DFT-LDA gives P substituting for As (site 5 of 7) in InGa6As7 (space group Cm) (1 in 21) (remark: doubtful: it includes the strain energy of another functional's geometry) a substitution energy of -0.11 eV.

DFT (PBEsol) predicts that a Co_Cu center in intermetallic NiCu2Sn4 (space group R-3m, no. 166) (1-in-8 replacement) has a substitution energy of -0.26 eV.

PET-OMat-S (machine-learned potential) gives a Cd_Sn center in intermetallic U3Pt3Sn4 (space group I-43d, no. 220) (1-in-16 replacement) (remark: not the ground state) a substitution energy of 0.80 eV.

DFT (PBEsol) predicts that a Pb_Zn center in cubic O2Zn (1-in-16 replacement) has a substitution energy of 1.84 eV.